Simulation summary

| crystal | space group | system | method | remark | result |
|---|---|---|---|---|---|
| SnNi2PtSc4 | No. 166 | on the lattice of Sc4PtNi2Ga | DFT-r2SCAN | - | density of states within about 0.2 eV of the Fermi level 0.632 states/eV per atom; shear modulus (Hill average) 38.65 GPa; Young's modulus (Hill average) 106.1 GPa; elastic constant C11 192.9 GPa; elastic constant C12 123.6 GPa; elastic constant C13 101.5 GPa |
| Pd4Pt4Fe | No. 139 | - | DFT-PBEsol | - | density of states within about 0.2 eV of the Fermi level 0.989 states/eV per atom; spin polarisation near the Fermi level -7.64 %; largest spin moment on one atom 3.347 μB |
| CsNaMgPb | Ama2 | -0.75% uniaxial strain along [001] | DFT-HSE06 | doubtful: the average over energy may be far from the value at the Fermi level itself, and can even change the other way | density of states within about 0.2 eV of the Fermi level 0.194 states/eV per atom |
| ReW2SSe5 | No. 8 | +3% biaxial strain in the (001) plane | r2SCAN+D3(BJ) | - | density of states within about 0.2 eV of the Fermi level 0.532 states/eV per atom; energy relative to the unstrained cell 19.31 meV/atom; mean in-plane stress, positive in tension 4.942 GPa |
| CdSnAs2 | Cm | - | PBEsol+D3(BJ) | - | density of states within about 0.2 eV of the Fermi level 0.194 states/eV per atom; mean Fermi velocity 3.640 10⁵ m/s |